hydroxylated α-Al$_{2}$O$_{3}$(0001) surface with 15.3 bridging OH groups per nm², Si atom (in Cl2Si; bonded to 2 Cl, and to 3 O of the surface) of the adsorbed product of the step O-H* + O-SiCl3* → (O)2SiCl2* + HCl (earlier: SiCl4 binds at O-H and loses Cl as HCl), at a coverage of 0.73/nm²
functional: r²SCAN ΔSCF on r²SCAN+rVV10 geometries
remark: its lab check passed, but had no case like this; the product may have lower forms
Si 2p3/2 binding energy (referenced to the vacuum level of the adsorbate-free surface, calibrated to one measured line): 106.96 eV